Q: What does PBE+D3(BJ) give for a two-dimensional crystal of MoReSe₄ (space group C2/m) (layer count 2)?
A: The cleavage energy is 0.62 J/m².

Task: estimate the PBE+D3(BJ) result for a two-dimensional crystal of WSSe (space group P3̄m1) (layer count 2).
Answer: cleavage energy 0.62 J/m²

Task: estimate the PBE+D3(BJ) result for a sheet of ZrPtSe4 (space group P2/m) (1 layer).
Answer: cleavage energy 0.52 J/m²

Task: estimate the PBE+D3(BJ) result for a sheet of 2H-SnS2 (space group P-3m1) (5 layers).
Answer: cleavage energy 0.34 J/m²

Task: estimate the PBE+D3(BJ) result for a two-dimensional crystal of InSbSeTe₂ (space group R3m) (layer count 2).
Answer: cleavage energy 0.43 J/m²

Q: What does PBE+D3(BJ) give for a two-dimensional crystal of titanium disulfide (space group P3̄m1) (1 monolayer)?
A: The cleavage energy is 0.53 J/m².

Q: What does PBE+D3(BJ) give for a sheet of In2SeS (space group R3m) (4 layers)?
A: The cleavage energy is 0.31 J/m².

Task: estimate the LDA result for a two-dimensional crystal of Ga₄Se₃S (space group Cm) (1 monolayer).
Answer: cleavage energy 0.15 J/m²

Q: What does PBE+D3(BJ) give for a two-dimensional crystal of SnGeS₂Se₂ (space group Pm) (1 monolayer)?
A: The cleavage energy is 0.35 J/m².

Task: estimate the PBE+D3(BJ) result for a two-dimensional crystal of Ti₂N₂ClBr (space group Pmm2) (layer count 3).
Answer: cleavage energy 0.30 J/m²

Task: estimate the PBE+D3(BJ) result for a two-dimensional crystal of W₂MoS₅Se (space group Cm) (1 monolayer).
Answer: cleavage energy 0.55 J/m²

Task: estimate the PBEsol+D3 result for a two-dimensional crystal of Ga₂TeSe (space group R3m) (1 monolayer).
Answer: cleavage energy 0.33 J/m²